First-principles data

Formula & Space group & Case & Method & Remark & Result \\
\hline
delta′-Ti$_2$N & #141 & +1% (001) biaxial strain & r²SCAN & - & lowest zone-center optical phonon frequency (negative if imaginary) 216.4 cm⁻¹ \\
L12 Mn3Ge & Pm-3m & - & SevenNet-0 (machine-learned potential) & without LO-TO splitting & top zone-centre optical mode 227 cm⁻¹ \\
rhombohedral FeInB$_2$O$_6$ & #148 & uniaxial [11$\bar{2}$0] strain of -1% & HSE & not the ground state & lowest zone-center optical phonon frequency (negative if imaginary) 179.4 cm⁻¹ \\
SrCdAl4 & Cmmm & - & GGA-PBEsol & - & DOS within ~0.4 eV of E$_F$ 0.465 states/eV per atom; highest zone-center phonon frequency of the computed cell 309.6 cm⁻¹ \\
tetragonal Hf$_2$Sb & #139 & - & r²SCAN & - & E$_f$ -0.4 eV atom⁻¹ \\
tetragonal Al$_2$GaP$_2$As & #119 & +4.5% biaxial (001) strain at constant perpendicular cell length & r²SCAN & - & strain energy per atom 46.52 meV atom⁻¹; mean in-plane stress (negative in compression) 7.181 GPa \\
hexagonal TaC$_2$ & #191 & - & GGA-PBEsol & - & theoretical density 12.75 g/cm^3; mean NN distance 2.022 angstrom; lattice parameter along the a axis 3.187 angstrom; c-axis lattice parameter 3.034 angstrom; mean C-site bond distance (CN = 3) 1.840 angstrom \\
monoclinic Ag$_2$K$_3$CsAs$_2$ & #6 & - & GGA-PBEsol & doubtful & total (electronic + ionic) dielectric constant 13 \\